compound  symmetry  method  magnetic moment [μB/atom]
C12Ga2Li5  P-3m1  r2SCAN+rVV10  0.00
CaCu6O8  C2/m  r2SCAN+U+rVV10  0.00
Ba3Ge2Ni2S3  I4/mmm  r2SCAN+rVV10  0.00
In2O7P2  P2_1/c  r2SCAN+rVV10  0.00
Ca2I6NaRb  C2/m  r2SCAN+rVV10  0.00
Na12CaO7  R-3  r2SCAN+rVV10  0.00
BiClF2In2O3  Pbcm  r2SCAN+rVV10  0.00
Cl3IrPS4Sb  P-1  r2SCAN+rVV10  0.00
Ba7Ir2O12  R32  DFT (r2SCAN)  0.00
LaB3N  I4/mmm  DFT (r2SCAN)  0.00
L12 PdCu3  Pm-3m  DFT (r2SCAN)  0.00
Cs3Mo2N5  I4_1  DFT (r2SCAN)  0.00